When a single gas-phase pair of neutral As and W atoms (lowest electronic state found, classical scattering by the repulsive part of the potential, by centre-of-mass energy) is calculated with scalar-relativistic Hartree-Fock (remark: not checked against measurements), the momentum-transfer cross section (at 100 eV) is 4.82 Å², the momentum-transfer cross section (at 300 eV) is 3.04 Å², the momentum-transfer cross section (at 1000 eV) is 1.70 Å² and the momentum-transfer cross section (at 3000 eV) is 0.953 Å². When polar orthorhombic Pca2₁ Hf0.5Zr0.5O2 with Al on an Hf site paired with a vacant O site at the 180° domain wall on (100) (with the tetragonal pattern kept and the polar layers in register, cations ordered in planes that alternate along c, charge +1, defect at (0, 0, 0) and (0.25, -0.25, 0.25) of the non-polar parent's cell, 3-fold O site, one defect per 51 Å² of wall) is calculated with HSE06 on r²SCAN+rVV10 geometries (remark: not checked against measurements; the defect partly reverses its neighbours; the defect changes its form as the wall passes; uncorrected for its images' field, which can attract the wall), the size of its energy difference between the two domains is 0.265 eV. We ran LAK on r²SCAN geometries on an O atom (bonded to 2 Ga and 2 Zn; 3.89 Å from the defect) at interstitial H (charge +1; as a hydroxyl; nearest metals Ga at 2.3 Å, Ga at 2.5 Å, Zn at 2.6 Å, In at 2.7 Å and Zn at 3.2 Å) in amorphous In-Ga-Zn oxide (In:Ga:Zn = 2:2:1) (remark: such values missed their lab check; a learned potential made the glass) and found that its quadrupole coupling C_Q of ¹⁷O is -3.04 MHz. We ran ωB97M-V//r²SCAN+rVV10 with a CCSD(T) cluster correction on the ligand transfer F* + Al(CH3)3 → CH3* + AlF(CH3)2, which hands CH3 to a top Si atom (originally bonded to 3 O and 1 F) on a-SiO2 surface, F surface density 4.1 nm⁻² (1.45 nm² cell) (remark: not checked against measurements; one patch of a glass that a learned potential made) and found that its adsorption energy before reaction (negative if bound) is -0.62 eV, its reaction energy (from the separated reactants to the separated products) is -0.69 eV, its reaction energy (from the separated reactants to the adsorbed products, before desorption) is -1.36 eV and its desorption energy of the gaseous product is 0.67 eV. When zinc blende AlN with Zn on 4.17% of the cation sites and Si on 4.17% of the cation sites (stress-free, one quasi-random Al44Zn2Si2N48 cell) is calculated with r²SCAN+rVV10, the volume per cation site is 20.79 Å³. We ran r2SCAN on an O atom (neighbours Zn at 1.92 Å (which has 4 O), Zn at 1.94 Å (4 O), Zn at 1.95 Å (4 O), Zn at 2.14 Å (4 O); 2.42 Å from the defect) at interstitial H (charge -1; as H on metal; nearest metals Zn at 1.6 Å, Zn at 1.7 Å, Zn at 2.7 Å, Zn at 2.7 Å and Zn at 2.8 Å) in amorphous In-Zn oxide (In:Zn = 1:5) (remark: such values missed their lab check; a learned potential made the glass; usually not the lowest form at this charge) and found that its quadrupole coupling C_Q of ¹⁷O is 2.88 MHz and its field-gradient asymmetry η is 0.76. We ran transition-state theory on rev-vdW-DF2//r²SCAN+rVV10 on trimethylaluminium adsorbed on TiN(100) (clean surface) (1.16 nm² cell, gas at 10 Pa) (remark: not checked against measurements) and found that its log10 of the equilibrium fractional coverage by the intact molecule, ignoring reactions (250 °C) is 0.0. When the gas-phase reaction AlH(CH3)Cl → Al(CH3) + HCl is calculated with transition-state theory on ωB97M(2)//PBE0-D3(BJ) with Lindemann falloff (remark: the same calculation in ωB97M-V missed its lab check on main-group rates), the log10 of the rate constant in s⁻¹ (300 °C, in 100 Pa of N2) is -14.6. We ran DLPNO-CCSD(T)/CBS//B3LYP-D4 plus ωB97M-V/SMD solvation with no outer waters on the aqueous 1:1 reaction between [Ge(OH)6]²⁻ and neutral H4SiO4 yielding [Ge(H2SiO4)(OH)4]²⁻ with loss of 2 H2O (ligand, in any protonation state: silicate) (remark: not checked against measurements, and ωB97M-V/SMD's mean absolute error on binding constants is 8.1 log units) and found that its log10 of the equilibrium constant at 25 °C is 9.2. When a regular O atom near the interface of amorphous SiO2 on amorphous InGaZnO4 (model 2) (0.5 Å into the amorphous InGaZnO4 from interface 1, total charge +1, reaction: O-H → H on another O, sought towards the channel's middle) is calculated with r²SCAN + harmonic transition-state theory (remark: one path at one site in one model; may include a change elsewhere in the stack; only H's modes are counted; no tunnelling; not checked against measurements), the kinetic isotope effect on the forward rate, hydrogen over deuterium (at 125 °C) is 3.4, the kinetic isotope effect on the forward rate, hydrogen over deuterium (at 400 °C) is 2.2, the kinetic isotope effect on the reverse rate, hydrogen over deuterium (at 125 °C) is 3.8 and the kinetic isotope effect on the reverse rate, hydrogen over deuterium (at 400 °C) is 2.4. We ran r²SCAN ΔSCF on a Ga atom (neighbours O at 1.84, 1.89, 2.03 and 2.13 Å; H at 1.62 Å; nearest metal Zn at 2.83 Å; 1.62 Å from the defect) at an O vacancy holding one H (charge +1; as H on metal; the missing O was bonded to 3 Ga and 1 Zn; nearest metals Ga at 1.8 Å, Ga at 2.2 Å, Ga at 2.3 Å, Zn at 2.3 Å and Ga at 2.9 Å) in a-InGaZnO (In:Ga:Zn = 1:3:2) (remark: not checked against measurements; a learned potential made the glass; without the cell's charged background, about 0.2 eV higher per unit of positive charge) and found that its core-level Ga 2p binding-energy shift (relative to its element's mean in the defect-free film) is 0.13 eV. We ran LAK on r²SCAN geometries on an H atom (neighbours Ga at 1.59 Å (which has 3 O), Ga at 1.86 Å (3 O); nearest O at 2.35 and 2.47 Å) at an O vacancy holding one H (charge 0; as H on metal; the missing O was bonded to 3 Ga; nearest metals Ga at 1.8 Å, Ga at 1.9 Å, Ga at 2.3 Å, Ga at 2.9 Å and Ga at 3.3 Å) in amorphous Ga-Zn oxide (Ga:Zn = 5:1) (remark: a learned potential made the glass; this form is never the stable one in HSE06) and found that its net s spin on the atom (in its PAW sphere) is 0.000 electrons.